Calculated properties

barium manganese tantalate (Ba3MnTa2O9) in P-3m1; HSE06; maximum absolute local magnetic moment on Mn (atomic-sphere integration) 4.26 μ_B
Ir3 Pt3 Zr2 in Pmmm; r2SCAN; occupation n_4d per Zr atom 3.0; zirconium 4d band centre (filled states only, Fermi level at zero) -3.61 eV; occupation n_5d per Ir atom 8.0; iridium 5d band centre (filled states only, Fermi level at zero) -3.05 eV; occupation n_5d per Pt atom 8.8; platinum 5d band centre (filled states only, Fermi level at zero) -4.03 eV
Al1 S6 Ti3 in P-1; r2SCAN; net spin moment 0.00 Bohr magnetons per atom
Ru1 Sc1 Sn1 in I4/mmm; r2SCAN; real part ε1 of the complex permittivity for 633 nm light 14; ε″(633 nm) 21
Eu1 Mo4 O16 Rb5 in P2/m; HSE06; calculated energy gap 3.06 eV
Rb2Ce2MgSe6 in C2/m; r2SCAN+rVV10; energy separation ΔE to the next valence band 0.00 eV
F2 Mo1 O1 in Immm; r2SCAN+U+rVV10; highest spin moment in any atom-centred sphere 1.13 μ_B
Cr1 Li1 S4 Zr1 in Imma; r2SCAN; electron density-of-states effective mass 0.83 m_0; conduction band effective density of states Nc at 300 K 1.9e+19 cm⁻³; E(next same-spin CB) − E(lowest CB) 0.06 eV; mh 2.3 m_0; effective hole mass for density of states calculations 6.4 m_0; effective density of states at the valence band edge at 300 K 4e+20 cm⁻³